We ran HSE06 on r²SCAN geometries on a Ga atom (bonded to 4 O; to 5 O without the defect; 3.57 Å from the defect) at interstitial H (charge +1; as a hydroxyl; nearest metals In at 2.6 Å, In at 2.6 Å, In at 2.9 Å, In at 3.2 Å and Ga at 3.4 Å) in amorphous In-Ga oxide (In:Ga = 2:1) (remark: such values missed their lab check; a learned potential made the glass) and found that its C_Q (e²qQ/h) of ⁷¹Ga is 24.8 MHz.
We ran rev-vdW-DF2//r²SCAN+rVV10 on the removal of one surface atom as Ir(g) on initially unpassivated iridium (100) surface with hydrogen adsorbed to an areal density of 10.2 atoms/nm² (1.18 nm² surface cell) (remark: not checked against measurements; an upper bound) and found that its lowest removal energy found among the sites, with any ligands supplied by the surface is 8.37 eV.
We ran HSE06 on r²SCAN geometries on Mn_Ga at an (a+c)-type threading mixed dislocation in gallium nitride (space group No. 186) (b = 1/3⟨11-23⟩, line direction [0001], slip plane (1-100), lowest-energy core found, one defect every 10.4 Å along the line) (remark: not checked against measurements) and found that its charge transition level ε(0/-1) in the bulk, relative to the VBM is 1.62 eV.
We ran ωB97M-V/SMD//B3LYP-D4 on the aqueous cleavage of the Sc-N bond of Sc(OH)2(H2O)-NHSc(OH)2(H2O) (a cluster model of ScN) by H2O2 (keeping its O-O bond) (extra explicit waters: 3, etchant: 1 M, path: new group binds to the metal first) (remark: this method missed its lab check; includes the metal's uptake of water; the metal may hold too few waters; forms with a further bridge, which can be much lower, were left out) and found that its Gibbs energy ΔG of the post-reactive complex relative to the reactants at infinite separation (25 °C) is -104.1 kJ/mol.
When a surface Zr atom (bonded to 6 O, and to O of the adsorbate; 1.7 Å below the adsorbate-free surface's top heavy atom) beside reacted acetic acid (split into C2H3O2 (on Zr) and H (on O)) on hydroxylated monoclinic ZrO2(-111), with 4.5 bridging OH per nm² (coverage 0.75 per nm²) is calculated with r²SCAN ΔSCF on r²SCAN+rVV10 geometries (remark: its lab check passed, but had no case like this; other products may be lower; less sure for a transition metal in a compound), the binding energy offset of the zirconium 3d5/2 photoemission peak from the substrate's own peak is 0.14 eV, the initial-state component of the Zr 3d5/2 binding energy shift with respect to the substrate line is 0.07 eV and the relaxation contribution to the Zr 3d5/2 chemical shift with respect to the substrate peak is 0.07 eV.
When intact adsorbed ZrCl4 on bare (100)-oriented silicon surface with asymmetric dimers in a primitive (2×2) pattern (areal coverage of 0.85 per square nanometer) is calculated with r²SCAN on r²SCAN+rVV10 geometries (remark: partly dissociated, with a bond stretched by over 18%; at best metastable, as a reacted form is lower), the ΔE_vac relative to the adsorbate-free surface is 0.49 eV.
We ran HSE06 on r²SCAN geometries on Na_i in amorphous CaMgSi2O6 (Fermi level at the middle of the band gap) (remark: not checked against measurements; a learned potential made the glass) and found that its energetically favored charge state is 1 e.
When the gas-phase dissociative electron attachment e⁻ + InMe(O2CH) → InMe + O2CH⁻ is calculated with CCSD(T)//ωB97X-D3(BJ) (remark: not checked against measurements), the thermodynamic threshold energy at 0 K is -0.49 eV.
When the reaction CH3CH2OH* → CH2CH2OH* + H* on Mo(110) precovered with 10.7 F per nm² (1.12 nm² cell) is calculated with rev-vdW-DF2 (remark: not checked against measurements; the layer has a lower arrangement that the search missed), the ΔrE for separately adsorbed species is -0.10 eV.
We ran r²SCAN+rVV10//rev-vdW-DF2 on the Al(CH3)3Cl* → Al(CH3)2Cl* + CH3* reaction on aluminum-terminated γ-TiAl(110) (remark: this method puts whole depositions too far uphill; the slab's lower magnetic state isn't used) and found that its ΔrE for separately adsorbed species is -0.54 eV.
We ran ωB97M-V//ωB97X-D3(BJ) on the gas-phase dissociation LaCl2(OiPr)⁺ → LaCl2⁺ + OiPr (remark: not checked against measurements) and found that its ΔE_diss(0 K) is 1.87 eV.
When the reaction O-H* + MoO2Cl2 → O-MoO2Cl* + HCl at a full inhibitor layer of aniline (bound by aniline + OH* → C6H6N* + H2O; 3.4 per nm²), less one molecule per cell, on amorphous SiO2 surface with an OH density of 4.1 nm⁻² (lateral cell area 1.45 nm², under 10 Pa of gas) is calculated with transition-state theory on HSE06-D3(BJ)//r²SCAN+rVV10 (remark: not checked against measurements; one patch of a glass that a learned potential made; the slab has a lower form; with estimated vibrations), the Arrhenius activation energy at 400 °C, relative to the adsorbed state is 0.99 eV, the log k (base 10, k in s⁻¹) for the surface reaction from the adsorbed state at 400 °C is 5.8, the lg(k_rev/s⁻¹), T = 400 °C is 9.4 and the decadic logarithm of the reaction probability per incident molecule at 400 °C is -6.6.
We ran r2SCAN meta-GGA on Y on B's site in BN (space group F-43m) (neutral) and found that its Y off-site displacement Δr is 0.01 angstrom.
When ZnO (P63mc) with Ta on 2.08% of the Zn sites (8.8×10²⁰ cm⁻³) (periodic array of neutral dopants, at the undoped r2SCAN lattice, site symmetry 3m, no spin-orbit coupling) is calculated with HSE06 on r²SCAN geometries (remark: not checked against measurements; its carriers are neither clearly free nor bound), the theoretical average energy of the dopant-induced band in the gap above Ev is 1.85 eV, the theoretical in-gap impurity band minimum (energy above the VBM) is 1.56 eV, the theoretical upper limit of the impurity-induced band of gap states above the valence band maximum (VBM) is 1.90 eV, the in-gap impurity band filling is 100 %, the Ta character of the in-gap impurity band is 3 % and the weight on the first coordination shell of Ta of the impurity band (IB) within the bandgap is 2 %.
When one K atom on free-standing pristine monolayer GaS is calculated with r²SCAN+rVV10 (remark: this method missed its lab check), the depth of the deepest binding site below the free-atom energy (positive if bound) is 1.27 eV, the transition-state energy for penetration relative to the free atom is 2.84 eV, the lowest-energy-site energy with respect to bulk potassium is -0.35 eV and the energy relative to bulk K at the transition state for passing through is 3.76 eV.
When SiGe:B (F-43m, [B] = 1.5×10²¹ cm⁻³, 6.25% of the Ge sublattice) (periodically doped ordered alloy, neutral impurities, r2SCAN cell parameters from before doping, excluding SOC) is calculated with LAK on r²SCAN geometries (remark: not checked against measurements), the rigid-band Fermi energy measured downward from the valence band edge of the dopant-free host at matched hole density is 0.442 eV and the rigid-band density of states at the Fermi level of the undoped host at the same hole concentration is 5.6e+21 per eV per cm³.
When the Na–Te pair (neutral atoms, isolated) (state: lowest found, ratio: interaction energy / unscreened nuclear repulsion energy) is calculated with scalar-relativistic r²SCAN (remark: not checked against measurements), the φ(r = 1.3 Å) is 0.00442, the φ(r = 1.4 Å) is 0.00327, the φ(r = 1.5 Å) is 0.00242, the φ(r = 1.6 Å) is 0.00177, the φ(r = 1.8 Å) is 0.000845 and the φ(r = 2 Å) is 0.000242.
When Mg on In's site near the interface of amorphous HfO2 on amorphous In3GaZn2O8 (3.2 Å into the amorphous In3GaZn2O8 from interface 1) is calculated with r2SCAN meta-GGA (remark: one site in one model; shallow levels aren't counted), the stable charge state at the VBM of amorphous In3GaZn2O8 is 1 e and the q(EF = E_CBM), a-In3GaZn2O8 is -1 e.
We ran RPBE//r²SCAN+rVV10 on the reaction HI(g) → I(surface) + 1/2 H2(g) on initially bare Al(110), after adsorbing 8.9 I per nm² (0.90 nm² cell) (remark: r2SCAN+rVV10 missed its lab check; a rebuilt layer, which a real surface needn't reach) and found that its mean reaction energy between zero coverage and this coverage is -0.97 eV.
We ran r²SCAN with a full core hole on an O atom (neighbours Ga at 1.82 Å (which has 4 O), Zn at 1.97 Å (4 O), In at 2.08 Å (6 O)) in amorphous 1:1:4 indium-gallium-zinc oxide (non-defective cell, melt-quench realization 4, spectrum broadened by 1 eV, photon energies calibrated using the experimental ZnO peak) (remark: not checked against measurements; a learned potential made the glass) and found that its O K-edge σ_abs at peak 1 of 4 is 0.96 Mb, its O K-edge XAS peak cross-section (peak 2 of 4) is 0.90 Mb, its O K-edge XANES peak cross-section (peak 3 of 4) is 0.51 Mb and its maximum cross-section of the 4th of 4 peaks in the O K-edge absorption spectrum is 0.41 Mb.
When the gas-phase reaction MoOCl4 + Si(CH3)(OSiH3)3 → MoO(CH3)Cl3 + SiCl(OSiH3)3 (second reactant: a molecular model of a methyl; surface modeled: a low-k organosilicate) is calculated with r²SCAN-D4//ωB97X-D3(BJ) (remark: not checked against measurements), the 298 K activation enthalpy for the singlet channel measured from the separated-reactant asymptote is 175.1 kJ/mol.
We ran transition-state theory on r²SCAN+rVV10 on WF6 adsorbed on a full inhibitor layer of butanethiol (bound by BuSH → C4H9S* + ½ H2; 5.6 per nm²) on bare TiN(100) (1.78 nm² cell, gas at 10 Pa) (remark: not checked against measurements; its electronic state is in doubt; the reference layer relaxed to a lower form; with estimated vibrations) and found that its common logarithm of the fraction of sites occupied by the intact molecule at equilibrium at 400 °C, disregarding reactions is -8.9.
We ran r2SCAN meta-GGA on Hf0.5Zr0.5O2 (polar orthorhombic Pca2₁) doped with Dy on 6.25% of the cation sublattice and charge-balanced by vacancies on 1.56% of O sites (cell relaxed to zero stress, single Hf15Zr15Dy2O63 SQS, all units switched together through Pbcm, oxygen penetrating the cation planes) (remark: the same calculation in r2SCAN+rVV10 missed its lab check; real films switch at far lower fields) and found that its homogeneous-switching coercive field from the path's steepest slope, forward is 17.8 MV/cm and its Ec,int from the path's maximum slope, backward direction is 16.9 MV/cm.
When wurtzite-type GaN with yttrium substituted on 33.3% of the cation sites ((0001) film, -1% biaxial strain, one Ga32Y16N48 SQS) is calculated with DFT (PBEsol) (remark: the same calculation in HSE06 missed its lab check), the theoretical band-gap energy (counting any defect levels) is 1.87 eV.